## near-interface Ge dangling-bond defect backed by one Ge and two Si at SiO₂ on relaxed Si₀.₂₅Ge₀.₇₅(001), 0.9 Å into the Si0.25Ge0.75 from interface 1, total charge 0, reaction: Ge• + HF → Ge-F + H
LC-ωPBE results
remark: one path at one site in one model; the released atom ends up bonded, not free; an end point may not be fully relaxed; the products have a lower arrangement; not checked against measurements
energy of the final state relative to the neutral dangling bond alone and HF in the gas: 0.36 eV